First-principles data

- gaseous isopropoxodimethylaluminium dimer ([AlMe2(OiPr)]2), C atom (bonded to H, O and 2 C; one of 2 alike), free molecule: r2SCAN ΔSCF on r2SCAN+rVV10 geometries (remark: its lab check passed, but lacked some of these elements) core-level C 1s binding energy (from the vacuum level, calibrated to one measured line) 292.42 eV, core-level C 1s binding-energy shift (relative to C bonded to 4 H in gaseous CH4) 1.58 eV, initial-state part of the C 1s shift (relative to C bonded to 4 H in gaseous CH4) 2.56 eV, final-state (screening) part of the C 1s shift (relative to C bonded to 4 H in gaseous CH4) -0.98 eV
- a single Al adatom on bare NiSi(010), in the setting Pnma, whose b is the shortest axis, including any reaction with the surface: RPBE (remark: the same calculation in r2SCAN+rVV10 missed its lab check; may include a change of the surface itself; it reacts with the surface, and a lower structure may well be missing; the thin slab distorts; the surface is metastable, as it has a lower form) binding energy against the free atom (positive if bound) 3.80 eV
- Na-Al co-doped wurtzite ZnO with 16.7% Na and 16.7% Al on the cation sites, fully relaxed, single Zn32Na8Al8O48 SQS: LDA (remark: the same calculation in r2SCAN+rVV10 missed its lab check) optical permittivity perpendicular to c 4.18, optical permittivity along c 4.27
- amorphous InZnO_x (In/Zn = 1/3), O atom (neighbours Zn at 1.92 Å (which has 4 O), Zn at 1.93 Å (4 O), Zn at 1.96 Å (4 O), Zn at 2.02 Å (5 O)), undefected host, quenched structure no. 1, broadening width 1 eV, energies corrected to reproduce the experimental peak in ZnO: r2SCAN with a full core hole (remark: not checked against measurements; a learned potential made the glass) peak cross-section of the O K-edge absorption (1st of 3 peaks) 0.94 Mb, peak cross-section of the O K-edge absorption (2nd of 3 peaks) 0.94 Mb, peak cross-section of the O K-edge absorption (3rd of 3 peaks) 0.76 Mb
- gas-phase ion-pair formation e⁻ + As(vinyl)3 → As(vinyl)2⁺ + C2H3⁻ + e⁻: CCSD(T)//ωB97X-D3(BJ) (remark: not checked against measurements) thermochemical threshold energy at 0 K 9.66 eV
- a Ge dangling bond (backed by three Ge) near the interface of Al2O3 on Ge(001), 0.3 Å into the Ge from interface 1, the upper (001) face of Ge against Al2O3: TASK (remark: one site in one model; shallow levels aren't counted; includes a wider rearrangement of the stack) stable charge with the Fermi level at the VBM of Ge 1 e, stable charge with the Fermi level at the CBM of Ge -1 e
- Mo (Im-3m), free-standing 1.78 nm thick (110) film, 8 atomic layers: RPBE on rescaled r2SCAN geometries (remark: this method missed its lab check on elements' work functions) work function 4.41 eV
- Si(110) surface with each topmost Si atom bonded to one F atom, etch step (*Si)(*SiF)SiF2 + HF(g) → (*Si)SiF3 + *SiHF (HF breaking the Si-Si chain bond; once the site has reacted with 1 F2), periodic slab with a lateral area of 1.25 nm²: HSE06-D3(BJ)//r2SCAN+rVV10 (remark: not checked against measurements) adsorption energy before reaction (negative if bound) -0.21 eV, reaction energy (from the separated reactants to the product) -0.91 eV
- amorphous phase of InGaZnO4 (3 K/ps quench), O vacancy (charge +1; the missing O was bonded to 1 In, 1 Ga and 2 Zn; nearest metals Ga at 1.6 Å, In at 2.1 Å, Zn at 2.5 Å, Zn at 2.5 Å and Zn at 3.7 Å): r²SCAN (remark: not checked against measurements; a learned potential made the glass; this form is never the stable one in HSE06) standard deviation of the whole ESR pattern from In, Ga and H hyperfine splittings 97.3 mT, standard deviation of the whole ESR pattern from In, Ga and H hyperfine splittings (without the nucleus that adds most) 35.2 mT, participation ratio of the spin (as a share of a cell of about 170 atoms) 0.036
- amorphous InZnO_x (In/Zn = 1/1), O atom (of a hydroxyl; neighbours Zn at 2.04 Å (which has 4 O), In at 2.21 Å (6 O), In at 2.25 Å (6 O); H at 1.008 Å; 1.01 Å from the defect) at interstitial H (charge +1; as a hydroxyl; nearest metals In at 2.3 Å, Zn at 2.5 Å, In at 2.6 Å, In at 2.6 Å and In at 2.9 Å): r2SCAN ΔSCF (remark: a learned potential made the glass; without the cell's charged background, about 0.2 eV higher per unit of positive charge) core-level O 1s binding-energy shift (relative to its element's mean in the defect-free film) 1.61 eV
- splitting of the silicon model compound Si(SiH3)(OH)2-SiH3 at the Si-Si bond by the F⁻ anion in water, 3 added explicit waters, c(etchant) = 1 mol/L, along the associative path: DLPNO-CCSD(T)/CBS//B3LYP-D4 plus ωB97M-V/SMD solvation (remark: this method missed its lab check) Gibbs energy of the product complex relative to the separated reactants (25 °C) -85.3 kJ/mol
- am-Ga2O3, Ga atom (neighbours O at 1.84, 1.86, 1.93, 1.99 and 2.02 Å; nearest metal Ga at 2.80 Å; 3.08 Å from the defect) at interstitial H (charge 0; as unbonded H; nearest metals Ga at 2.4 Å, Ga at 2.7 Å, Ga at 2.8 Å, Ga at 2.9 Å and Ga at 3.0 Å): LAK on r2SCAN geometries (remark: a learned potential made the glass; the isotropic part lacks core polarization; this form is never the stable one in HSE06) isotropic ⁶⁹Ga hyperfine coupling -15.0 MHz, principal ⁶⁹Ga hyperfine value (smallest in size) -14.0 MHz, principal ⁶⁹Ga hyperfine value (middle in size) -15.4 MHz, principal ⁶⁹Ga hyperfine value (largest in size) -15.5 MHz